Computed values

Formula	Case	Theory	Remark	Result
amorphous In-Zn-O with In:Zn = 1:1	O atom (bonded to 1 In and 3 Zn; 2.40 Å from the defect) at an O vacancy (charge 0; the missing O was bonded to 2 In and 2 Zn; nearest metals In at 1.4 Å, Zn at 1.7 Å, In at 2.6 Å, Zn at 2.7 Å and Zn at 3.0 Å)	DFT-r2SCAN	not checked against measurements; a learned potential made the glass; it may ionize in a larger cell; with the core hole its sign may differ	initial-state O 1s binding-energy shift (relative to its element's mean in the defect-free film) -0.05 eV; initial-state O 1s binding-energy shift (relative to the same atom without the defect) 0.04 eV
adsorbate-free Al(111)	O atom (bonded to N, and to Al of the surface) of intact adsorbed NO, surface coverage 0.91 nm⁻²	r2SCAN ΔSCF on r2SCAN+rVV10 geometries	not checked against measurements; at best metastable, as a reacted form is lower	core-level O 1s binding-energy shift (relative to O bonded to 2 H in gaseous H2O, after adding the adsorbate-free surface's work function) -5.50 eV; initial-state part of the O 1s shift (relative to O bonded to 2 H in gaseous H2O, after adding the adsorbate-free surface's work function) -0.05 eV; final-state (screening) part of the O 1s shift (relative to O bonded to 2 H in gaseous H2O, after adding the adsorbate-free surface's work function) -5.45 eV
H2O2/HF oxidation of the Si-Si bond in SiH(OSiH3)2-SiH3, a cluster model of the native oxide on silicon, in water	3 extra waters included explicitly, relative to the preassociated etchant at 1 M, single-step oxidation path	LC-ωPBE-D3(BJ)/SMD//B3LYP-D4	this method missed its lab check	Gibbs energy barrier at 25 °C (largest rise from the reactants or any minimum reached first) 126.9 kJ/mol; log10 of the Eyring rate per bond in s⁻¹ (25 °C, 1 mol/L of preassociated etchant) -9.4
threefold-coordinated Si atom bonded to two Si and one O, close to the HfSiO4/Si(001) interface	0.7 Å into the Si from interface 1, the upper (001) face of Si against HfSiO4, total charge 0, reaction: Si• + H2O → Si-OH + H	r2SCAN+rVV10	one path at one site in one model; the start was held apart, and is no minimum; the released atom ends up bonded, not free; the path dips below its start; not checked against measurements	reaction energy (final less initial state) -0.79 eV